| Crystal | System | Functional | Remark | Isotropic hyperfine constant A<sub>iso</sub> of ¹¹⁵In [MHz] | ¹¹⁵In HFCC (smallest-magnitude principal component) [MHz] | Principal hyperfine parameter A<sub>ii</sub> of ¹¹⁵In (second largest in magnitude) [MHz] | Principal value of A(¹¹⁵In) with the largest magnitude [MHz] |
|---|---|---|---|---|---|---|---|
| non-crystalline In<sub>2</sub>O<sub>3</sub> | In atom (neighbours O at 2.11, 2.12, 2.12, 2.14 and 2.33 Å; nearest metal In at 3.19 Å; 3.94 Å from the defect) at an O vacancy holding one H (charge 0; as H on metal; the missing O was bonded to 3 In; nearest metals In at 2.1 Å, In at 2.5 Å, In at 2.5 Å, In at 3.3 Å and In at 3.6 Å) | HSE06 on r2SCAN geometries | not checked against measurements; a learned potential made the glass; it may ionize in a larger cell; this method's Ga and In couplings were 30 to 70% too small in two measured radicals; the isotropic part lacks core polarization; this form is never the stable one in HSE06 | 77.8 | 67.0 | 68.1 | 98.3 |
| amorphous InGaZnO4 (cooled at 270 K/ps) | In atom (neighbours O at 2.02, 2.03, 2.08 and 2.12 Å; nearest metal Zn at 3.18 Å; 5.23 Å from the defect) at an O vacancy (charge +1; the missing O was bonded to 2 In and 1 Ga; nearest metals Ga at 1.8 Å, In at 2.0 Å, In at 2.5 Å, Ga at 3.5 Å and In at 3.5 Å) | LAK on r2SCAN geometries | not checked against measurements; a learned potential made the glass; the isotropic part lacks core polarization; this form is never the stable one in HSE06 | 64.1 | 60.8 | 61.1 | 70.5 |
| amorphous ternary oxide containing indium and gallium in a mole ratio of 1 to 2 | In atom (neighbours O at 2.08, 2.13, 2.17, 2.18, 2.25 and 2.36 Å; nearest metal Ga at 2.98 Å; 6.02 Å from the defect) at an O vacancy holding one H (charge 0; as H on metal; the missing O was bonded to 2 In and 1 Ga; nearest metals Ga at 1.6 Å, In at 2.2 Å, In at 2.7 Å, Ga at 3.1 Å and Ga at 3.4 Å) | r2SCAN | not checked against measurements; a learned potential made the glass; this method's Ga and In couplings were 30 to 70% too small in two measured radicals; the isotropic part lacks core polarization; this form is never the stable one in HSE06 | 275 | 268 | 269 | 289 |
| amorphous phase of In-Ga-Zn-O with 2:1:1 cation stoichiometry | In atom (neighbours O at 2.10, 2.13, 2.15, 2.22 and 2.23 Å; nearest metal Ga at 2.99 Å; 4.42 Å from the defect) at an O vacancy (charge +1; the missing O was bonded to 3 In; nearest metals In at 1.8 Å, In at 2.1 Å, In at 2.3 Å, In at 3.1 Å and Ga at 3.3 Å) | LAK on r2SCAN geometries | not checked against measurements; a learned potential made the glass; it may ionize in a larger cell; the isotropic part lacks core polarization; this form is never the stable one in HSE06 | 300 | 293 | 293 | 314 |
| amorphous phase of In-Ga-Zn-O with 3:1:1 cation stoichiometry | In atom (neighbours O at 2.10, 2.18, 2.18, 2.22, 2.25 and 2.34 Å; nearest metal Zn at 2.98 Å; 3.66 Å from the defect) at interstitial H (charge 0; as H on metal; nearest metals Zn at 1.7 Å, In at 1.9 Å, In at 3.4 Å, In at 3.5 Å and Zn at 3.6 Å) | HSE06 on r2SCAN geometries | a learned potential made the glass; the structure isn't a minimum in HSE06; this method's Ga and In couplings were 30 to 70% too small in two measured radicals; the isotropic part lacks core polarization; this form is never the stable one in HSE06 | -59.1 | -57.7 | -59.1 | -60.5 |
| amorphous In-Ga oxide (In:Ga = 2:1) | In atom (neighbours O at 2.08, 2.12, 2.13, 2.27, 2.34 and 2.38 Å; H at 2.12 Å; nearest metal Ga at 3.07 Å; 2.12 Å from the defect) at interstitial H (charge 0; as H on metal; nearest metals In at 2.1 Å, Ga at 2.7 Å, In at 2.8 Å, In at 3.2 Å and Ga at 3.2 Å) | r2SCAN | a learned potential made the glass; the structure isn't a minimum in HSE06; this method's Ga and In couplings were 30 to 70% too small in two measured radicals; the isotropic part lacks core polarization; this form is never the stable one in HSE06 | -202 | -181 | -210 | -215 |
| amorphous phase of In-Ga-Zn-O with 4:2:3 cation stoichiometry | In atom (neighbours O at 2.07, 2.08, 2.11 and 2.21 Å; nearest metal In at 2.99 Å; 2.19 Å from the defect) at an O vacancy holding one H (charge 0; as H on metal; the missing O was bonded to 2 In and 1 Zn; nearest metals In at 1.8 Å, Zn at 2.0 Å, In at 2.2 Å, In at 3.5 Å and Ga at 3.5 Å) | r2SCAN | not checked against measurements; a learned potential made the glass; it may ionize in a larger cell; this method's Ga and In couplings were 30 to 70% too small in two measured radicals; the isotropic part lacks core polarization; this form is never the stable one in HSE06 | 1288 | 1249 | 1251 | 1364 |
| amorphous ternary oxide containing indium and zinc in a mole ratio of 5 to 1 | In atom (neighbours O at 2.06, 2.10, 2.12, 2.27 and 2.42 Å; nearest metal In at 3.24 Å; 2.0 Å from the defect) at an O vacancy (charge +1; the missing O was bonded to 3 In; nearest metals In at 1.9 Å, In at 2.0 Å, In at 2.1 Å, In at 3.5 Å and In at 3.8 Å) | LAK on r2SCAN geometries | not checked against measurements; a learned potential made the glass; it may ionize in a larger cell; the isotropic part lacks core polarization; this form is never the stable one in HSE06 | 901 | 865 | 868 | 970 |